DFT results

[r²SCAN] Zn6Gd2Ge3 (space group P-62m): bulk modulus = 87 GPa
[r2SCAN+rVV10] calcium hydride bromide (space group P4/nmm), orbitals: Br Ca H: E_exfol = 16.9 meV/Å², Br s-orbital character of the VBM in the freestanding monolayer = 0.0 %, proportion of bromine p states at the top of the valence band of a free-standing single layer = 0.0 %, Ca s-orbital character of the VBM in the freestanding monolayer = 0.0 %, Ca d-projected weight of the highest occupied states in a free-standing layer = 41 %, H s-orbital character of the VBM in the freestanding monolayer = 59 %
[r²SCAN] RhRu2V (space group Cmcm), spin polarisation off: average volume per atom = 13.4 Å^3/atom
[HSE] Bi2PtPdLa2 (space group R3m): calculated band gap Eg = 0.21 eV
[r²SCAN] CaNi2Si4 (space group I4/mmm): magnetic moment per atom = 0.00 μB per atom
[r²SCAN] AuPtLa (space group P6_3/mmc): average volume per atom = 23.5 Å^3/atom
[r2SCAN+rVV10] zinc hydroxyfluoride (space group R3m): calculated smallest direct gap = 3.56 eV
[r²SCAN] InNa5S4 (space group I222): formation enthalpy = -1.19 eV atom⁻¹
[r²SCAN] V3Ag2SeS6 (space group P-62m): mass per unit volume = 5.14 g/cm^3, E_coh per atom = 4.15 eV atom⁻¹, total DOS at the Fermi energy = 0.42 per eV per atom
[r2SCAN+rVV10] MnAg2O2 (space group C2/m): average volume per atom = 13.0 Å^3/atom
[r2SCAN+rVV10] Au3RbSe2 (space group P-3m1): mass per unit volume = 8.29 g/cm^3, energy above the lowest-energy combination of other phases = 24 meV per atom, E_coh per atom = 3.38 eV atom⁻¹
[r²SCAN] K2NiCl2F2 (space group I4/mmm): formation enthalpy = -2.25 eV atom⁻¹
[r²SCAN] InRh2Hf2 (space group P4/mbm): mass per unit volume = 12.27 g/cm^3, energy above the lowest-energy combination of other phases = 22 meV per atom, E_coh per atom = 5.98 eV atom⁻¹, total DOS at the Fermi energy = 0.55 per eV per atom
[r²SCAN] BeLuRbF6 (space group P2_1/m): mass per unit volume = 5.32 g/cm^3, energy above the lowest-energy combination of other phases = -19 meV per atom, E_coh per atom = 5.43 eV atom⁻¹
[r2SCAN+rVV10] FeWO4Cl (space group P4/nmm): average volume per atom = 16.3 Å^3/atom
[r²SCAN] Be3Eu2Li2F12 (space group P2_13): formation enthalpy = -3.55 eV atom⁻¹
[r²SCAN] Mo3K2RbAs3 (space group P2_1/m): magnetic moment per atom = 0.00 μB per atom
[r2SCAN+rVV10] Bi2Ge5S8 (space group Cm): magnetic moment per atom = 0.00 μB per atom
[GGA-PBE] Cu3Au-type Pt3Hf: mass per unit volume = 19.29 g/cm^3, energy above the lowest-energy combination of other phases = -137 meV per atom, E_coh per atom = 6.83 eV atom⁻¹, total DOS at the Fermi energy = 0.05 per eV per atom
[r²SCAN] RuO5S (space group C2/c): calculated band gap Eg = 0.72 eV
[RPBE against the same mixture] MoTi2Si6 (space group C222), compare: mixture: RPBE formation energy with respect to the mixture of competing phases = -1 meV per atom
[HSE06 with spin-orbit coupling] SnSr2 (space group Fm-3m): Eg (HSE06+SOC) = 0.83 eV, E_inv (HSE06, negative for inverted bands) = 0.83 eV
[GGA-PBE] Cr2Pt5Al (space group P4/mmm): average volume per atom = 14.9 Å^3/atom
[r²SCAN] cesium hexafluorosilicate (space group Fm-3m): centroid of the occupied Cs p-projected density of states = -4.03 eV, E_min(F p band) − E_max(Cs p band) = -1.55 eV